Computed values

We ran PET-OMAD-S (machine-learned potential) on Ti3MoIr2 in Cmmm and found that its shear modulus (Hill average) is 84.29 GPa, its Young's modulus (Hill average) is 222.5 GPa, its Poisson's ratio (Hill average) is 0.320, its longitudinal speed of sound in a polycrystal is 5.202 km/s, its transverse speed of sound in a polycrystal is 2.676 km/s and its elastic Debye temperature is 364.5 K.

We ran MACE-MPA-0 (machine-learned potential) on AuAg3In2 in Amm2 and found that its shear modulus (Hill average) is 14.11 GPa, its Young's modulus (Hill average) is 39.76 GPa, its Poisson's ratio (Hill average) is 0.409, its longitudinal speed of sound in a polycrystal is 2.932 km/s, its transverse speed of sound in a polycrystal is 1.153 km/s and its elastic Debye temperature is 144.4 K.

We ran GGA-PBEsol on Rb2Pd3Se4 in No. 69 and found that its shear modulus (Hill average) is 8.63 GPa, its Young's modulus (Hill average) is 22.78 GPa, its Poisson's ratio (Hill average) is 0.319, its longitudinal speed of sound in a polycrystal is 2.401 km/s and its transverse speed of sound in a polycrystal is 1.237 km/s.

When Cs2KNaOAt2 in No. 71 is calculated with HSE12s+SOC, the shear modulus (Hill average) is 4.11 GPa, the Young's modulus (Hill average) is 11.01 GPa, the highest zone-centre vibration of the computed cell is 283.8 cm⁻¹, the Poisson's ratio (Hill average) is 0.340, the longitudinal speed of sound in a polycrystal is 1.941 km/s and the transverse speed of sound in a polycrystal is 0.956 km/s.

We ran r²SCAN on Li3CuCl4 in No. 121 and found that its shear modulus (Hill average) is 9.56 GPa, its Young's modulus (Hill average) is 26.00 GPa, its elastic constant C11 is 37.84 GPa, its elastic constant C12 is 27.36 GPa and its elastic constant C13 is 27.47 GPa.

We ran rVV10 on HfPtS2Se2 in No. 12 and found that its shear modulus (Hill average) is 16.70 GPa, its Young's modulus (Hill average) is 43.66 GPa and its Poisson's ratio (Hill average) is 0.307.

We ran PET-OMAD-S+D3(BJ) (machine-learned potential) on NaBaAlH6 in No. 216 and found that its shear modulus (Hill average) is 22.37 GPa, its Young's modulus (Hill average) is 55.88 GPa, its elastic constant C11 is 63.85 GPa, its elastic constant C12 is 23.72 GPa, its elastic constant C44 is 24.05 GPa and its Poisson's ratio (Hill average) is 0.249.

When Ir3Ga in No. 123 is calculated with SevenNet-l3i5 (machine-learned potential), the shear modulus (Hill average) is 68.61 GPa, the Young's modulus (Hill average) is 189.8 GPa, the elastic constant C11 is 415.5 GPa, the elastic constant C12 is 157.1 GPa, the elastic constant C13 is 237.9 GPa and the elastic constant C33 is 334.6 GPa.

When TeSe in C2 is calculated with GGA-PBEsol, the shear modulus (Hill average) is 20.20 GPa, the Young's modulus (Hill average) is 50.17 GPa, the highest zone-centre vibration of the computed cell is 176.9 cm⁻¹, the Poisson's ratio (Hill average) is 0.242, the longitudinal speed of sound in a polycrystal is 3.108 km/s and the transverse speed of sound in a polycrystal is 1.814 km/s.

When Mo3AsP2 in No. 187 is calculated with PET-OMat-S (machine-learned potential), the shear modulus (Hill average) is 127.5 GPa, the Young's modulus (Hill average) is 315.0 GPa, the elastic constant C11 is 304.9 GPa, the elastic constant C12 is 90.69 GPa, the elastic constant C13 is 152.2 GPa and the elastic constant C33 is 447.8 GPa.

When InAu2AsSe4 in No. 1 is calculated with PET-OMat-S+D3(BJ) (machine-learned potential), the shear modulus (Hill average) is 7.09 GPa, the Young's modulus (Hill average) is 19.60 GPa, the Poisson's ratio (Hill average) is 0.383, the longitudinal speed of sound in a polycrystal is 2.291 km/s, the transverse speed of sound in a polycrystal is 0.997 km/s and the elastic Debye temperature is 112.9 K.

When TaVRu2 in P4/mmm is calculated with MACE-MPA-0 (machine-learned potential), the shear modulus (Hill average) is 73.58 GPa, the Young's modulus (Hill average) is 198.9 GPa, the elastic constant C11 is 331.7 GPa, the elastic constant C12 is 167.7 GPa, the elastic constant C13 is 184.2 GPa and the elastic constant C33 is 279.6 GPa.

We ran PET-MAD-S 1.6 (machine-learned potential) on Cu2GeSSe2 in No. 44 and found that its shear modulus (Hill average) is 27.18 GPa, its Young's modulus (Hill average) is 72.06 GPa, its Poisson's ratio (Hill average) is 0.325, its longitudinal speed of sound in a polycrystal is 4.467 km/s, its transverse speed of sound in a polycrystal is 2.272 km/s and its elastic Debye temperature is 277.1 K.

When Hg5S3Te2 in Imm2 is calculated with PET-OMat-S (machine-learned potential), the shear modulus (Hill average) is 14.22 GPa, the Young's modulus (Hill average) is 38.15 GPa, the Poisson's ratio (Hill average) is 0.342, the longitudinal speed of sound in a polycrystal is 2.839 km/s, the transverse speed of sound in a polycrystal is 1.392 km/s and the elastic Debye temperature is 148.7 K.

When Ga2Al2N3As in No. 35 is calculated with PET-OMAD-S (machine-learned potential), the shear modulus (Hill average) is 77.59 GPa, the Young's modulus (Hill average) is 196.5 GPa, the Poisson's ratio (Hill average) is 0.266, the Vickers hardness (empirical estimate) is 11.72 GPa, the longitudinal speed of sound in a polycrystal is 7.126 km/s and the transverse speed of sound in a polycrystal is 4.023 km/s.

When H4PbNCl3 in No. 146 is calculated with PET-MAD-S 1.6 (machine-learned potential), the shear modulus (Hill average) is 6.02 GPa, the Young's modulus (Hill average) is 16.76 GPa, the elastic constant C11 is 32.29 GPa, the elastic constant C12 is 22.99 GPa, the elastic constant C13 is 20.57 GPa and the elastic constant C33 is 39.35 GPa.